DFT results

LC-ωPBE + transition-state theory with a kT/h prefactor predicts that a three-coordinated Si dangling-bond site (all three neighbours O) near the interface of SiO2 on a Si(001) substrate, interface model 3 (3.6 Å into the amorphous SiO2 from interface 2, total charge 0, reaction: Si• + HF → Si-F + H) (remark: one path at one site in one model; the released atom ends up bonded, not free; more than one step, with one saddle converged; not checked against measurements) has a log10(k_f/s⁻¹) with zero-point energy correction at 125 °C of 1.4 and a log10(k_f/s⁻¹) with zero-point energy correction at 400 °C of 6.3. r2SCAN+rVV10 + transition-state theory with a kT/h prefactor gives a Si dangling-bond trap with three C back-bonds near the nitridated SiO2/4H-SiC interface on the polar faces (0.7 Å into the 4H-SiC from interface 1, the Si face, (0001), of 4H-SiC against nitrided SiO2, total charge 0, reaction: Si• + HF → Si-F + H) (remark: one path at one site in one model; the reactants have a lower arrangement; not checked against measurements) a log10(k_f/s⁻¹) with zero-point energy correction at 125 °C of 3.3 and a log10(k_f/s⁻¹) with zero-point energy correction at 400 °C of 7.5. RPBE + transition-state theory with a kT/h prefactor gives a regular Zn-O bond near the interface of amorphous SiO2 on amorphous InGaZnO4 (0.6 Å into the amorphous SiO2 from interface 1, total charge 0, reaction: Zn-O + HF → Zn-F + H-O) (remark: one path at one site in one model; no saddle lies above both ends; not checked against measurements) a log10(k_f/s⁻¹) with zero-point energy correction at 125 °C of -6.9 and a log10(k_f/s⁻¹) with zero-point energy correction at 400 °C of 1.4.